Calculated properties

PH<sub>4</sub>Br (#129), point defect H<sub>i</sub><sup>×</sup>, calculated in a cell of 48 atoms
functional: SCAN+rVV10
total spin moment per cell: 0.999 μB

CaMgLaAg(110) (#99), slab thickness = 10.6 Å
functional: HISS+SOC
calculated band gap E<sub>g</sub>: 0.00 eV

LiAgPb<sub>2</sub>Te<sub>2</sub>F<sub>2</sub> (#115)
functional: r²SCAN
volume per atom: 22.4 Å³ per atom

IrCo<sub>7</sub>Ni<sub>2</sub> (#12)
functional: HSE
mean density of states in a window of roughly ±0.2 eV centred on E<sub>F</sub>: 0.352 states/eV per atom
spin polarization near the Fermi level: -28.67 %
max. atomic spin moment m<sub>s</sub>: 2.079 μB

ordered RbMg<sub>0.5</sub>Cd<sub>0.5</sub>F<sub>3</sub> (#225), point defect F<sub>i</sub><sup>×</sup>, calculated in a cell of 30 atoms
functional: DD-RSH-CAM
calculated energy gap between occupied and unoccupied states: 8.205 eV
total spin moment per cell: 1 μB
max. atomic spin moment m<sub>s</sub>: 0.559 μB

FrAg<sub>2</sub>CuSe<sub>2</sub> (#12)
functional: r²SCAN
cell parameter a: 9.565 Å
length of lattice vector b: 5.979 Å
c: 7.065 Å

LiFeCl<sub>4</sub>(100) (#82), slab thickness = 8.4 Å
functional: GGA-PBEsol
net magnetization: 0.83 μB per atom

LuF<sub>3</sub> (#221), point defect F<sub>i</sub><sup>×</sup>, 32-atom supercell, Lu-rich conditions
functional: HSE
defect formation energy: 6.37 eV